DFT results

1T-SiTe2 [P-3m1] / optPBE-vdW / density of states within about 0.4 eV of the Fermi level 0.507 states/eV per atom